Simulation summary

crystal	space group	system	method	remark	smallest-magnitude principal value of the ⁴⁷Ti hyperfine tensor [MHz]	⁴⁷Ti principal hyperfine coupling constant (intermediate in magnitude) [MHz]	principal value of A(⁴⁷Ti) with the largest magnitude [MHz]	core-polarization contribution to the ⁴⁷Ti isotropic hyperfine coupling [MHz]
rutile TiO2	P42/mnm, No. 136	fluorine-on-oxygen substitution, charge 0, spin 1/2, about Cs symmetry, nucleus: Ti with 6 O at 1.88 to 2.01 Å, 2.84 Å from the atom with the most spin	HSE06	hardly checked against measurements for such a metal; much of the isotropic part may be the PAW potential's error; the orbital term is left out, and may be large	-0.81	2.00	4.29	5.72
rutile SnO2	-	titanium-on-tin substitution, charge +1, spin 1/2, about C2v symmetry, nucleus: Ti with 6 O at 1.85 to 2.21 Å, part of the defect, 2.21 Å from the atom with the most spin	HSE06	transition-metal guests' couplings missed their lab check	2.11	2.35	2.56	-0.92
HfZrO4	Pc, No. 7	titanium-on-hafnium substitution, polar orthorhombic phase, Hf and Zr in alternate (001) planes, charge -1, spin 1/2, about C1 symmetry, nucleus: Ti with 7 O at 2.03 to 2.42 Å, part of the defect and with the most spin	HSE06	transition-metal guests' couplings missed their lab check; much of the isotropic part may be the PAW potential's error; the orbital term is left out, and may be large	24.8	27.5	80.6	62.0
β-Si3N4	P63/m, No. 176	titanium-on-silicon substitution, charge -1, spin 1/2, about Cs symmetry, nucleus: Ti with 4 N at 1.93 to 1.99 Å, part of the defect and with the most spin	HSE06	transition-metal guests' couplings missed their lab check; much of the isotropic part may be the PAW potential's error; the orbital term is left out, and may be large	3.92	47.1	52.7	53.4
monoclinic HfO2	-	titanium-on-hafnium substitution, charge +1, spin 1/2, about C1 symmetry, nucleus: Ti with 7 O at 1.88 to 2.24 Å, part of the defect, 2.07 Å from the atom with the most spin	HSE06	transition-metal guests' couplings missed their lab check; much of the isotropic part may be the PAW potential's error; the orbital term is left out, and may be large	2.68	3.41	3.60	-1.80
GaN	-	titanium at an interstitial site, charge +1, spin 3/2, about C3v symmetry, nucleus: Ti with 6 N at 2.18 to 2.38 Å and 6 Ga at 2.34 to 2.56 Å, part of the defect and with the most spin	HSE06	transition-metal guests' couplings missed their lab check; the ground state is unsure; much of the isotropic part may be the PAW potential's error; the orbital term is left out, and may be large	24.0	25.6	25.6	35.4
cubic diamond (C)	-	substitutional titanium dopant, charge -1, spin 1/2, about D2d symmetry, nucleus: Ti with 12 C at 1.85 to 2.58 Å, part of the defect and with the most spin	HSE06	transition-metal guests' couplings missed their lab check; much of the isotropic part may be the PAW potential's error; the orbital term is left out, and may be large	9.31	9.31	45.4	43.0